Simulation summary

compound & case & method & result \\
\hline
isolated Ti⁰–Br⁰ atom pair & lowest state found, positive when the dipole vector (− to +) points toward Br & scalar-relativistic r²SCAN & electric dipole moment μ(r = 0.25 Å) 1.89 D; electric dipole moment μ(r = 0.3 Å) 1.53 D; electric dipole moment μ(r = 0.35 Å) 1.76 D; electric dipole moment μ(r = 0.4 Å) -0.40 D; electric dipole moment μ(r = 0.45 Å) -0.28 D; electric dipole moment μ(r = 0.5 Å) 0.06 D \\
isolated Tl⁰–Pb⁰ atom pair & lowest state found, positive when the dipole vector (− to +) points toward Pb & scalar-relativistic r²SCAN & electric dipole moment μ(r = 1 Å) -0.35 D; electric dipole moment μ(r = 1.1 Å) 0.32 D; electric dipole moment μ(r = 1.2 Å) 0.23 D; electric dipole moment μ(r = 1.3 Å) 0.18 D; electric dipole moment μ(r = 1.4 Å) 0.04 D; electric dipole moment μ(r = 1.5 Å) -0.09 D \\
gaseous ZnMe(NHiPr) & - & PBE0-D3(BJ) & electric dipole moment 0.17 D; highest occupied molecular orbital eigenvalue, ε$_{HOMO}$ -5.96 eV; computed ΔE$_{HOMO}$-LUMO 5.61 eV; zero point energy 380.9 kJ/mol; standard entropy S° at 298 K 412 J/(mol K); wavenumber of the strongest IR-active mode in the harmonic approximation 1306 cm⁻¹ \\
gaseous TaOF2 & name: difluorooxotantalum & ωB97M-V without VV10//ωB97X-D3(BJ) & electric dipole moment 2.07 D \\